Crystal  Case  Method  Remark  Calculated change in the band gap on doping (between the host-like band edges) [eV]
InGaZnO₄:Ge (R3m, 25% substitution on the In site, [Ge] = 3.1×10²¹ cm⁻³)  crystalline, separate Ga and Zn layers, periodic dopants (q = 0), undoped r2SCAN cell, w/o SOC  HSE06 on r2SCAN geometries  this method missed its lab check  -0.645
3C-SiC (F-43m) with As on 3.12% of the C sites (1.5×10²¹ cm⁻³)  periodic array of neutral dopants, at the undoped r2SCAN lattice, no spin-orbit coupling  LAK on r2SCAN geometries  the same calculation in HSE06 missed its lab check  -0.216